Computed values

DFT-PBEsol gives a two-dimensional crystal of molybdenum sulfide selenide (Pm) (1 layer) a VBM depth below vacuum of 5.54 eV.
r2SCAN+rVV10 gives a film with its surfaces parallel to the (110) planes of cesium hexabromoplatinate (about 8 Å thick, with I for the outermost Br) a VBM depth below vacuum of 5.86 eV.
DFT-r2SCAN predicts that tetragonal lanthanum vanadate (1 0 0) (I41/amd) (11.3 Å film) has a VBM depth below vacuum of 7.31 eV.
r2SCAN+D3(BJ) predicts that a sheet of InGaS2 (P63mc) (2 layers) (remark: doubtful) has a VBM depth below vacuum of 6.65 eV.
HSE06@PBE gives the (11-20) surface of MgZnTe2 (P3m1) (8.8 Å film) a VBM depth below vacuum of 6.07 eV.
DFT-PBEsol gives YScAlN3 (11-20) (P3m1) (6.4 Å film) a VBM depth below vacuum of 3.41 eV.
DFT-PBE predicts that the (001) surface of rutile HfO2 (P42/mnm) (9.7 Å film) has a VBM depth below vacuum of 6.03 eV.
DFT-PBE gives SnSeS (1 1 0) (Imma) (13.5 Å film) a VBM depth below vacuum of 5.83 eV.
DFT-PBE gives a two-dimensional crystal of ordered LaNI0.5Br0.5 (remark: doubtful) a VBM depth below vacuum of 5.08 eV.
DFT-PBE gives Nb2Se3 (0 1 0) (P21/m) (5.2 Å film) a VBM depth below vacuum of 4.71 eV.
DFT-PBEsol predicts that the (10-10) surface of Zn2SSe (P63mc) (13.4 Å film) has a VBM depth below vacuum of 5.52 eV.
DFT-PBE predicts that B1 calcium oxide (1 1 0) (10.2 Å film) has a VBM depth below vacuum of 3.66 eV.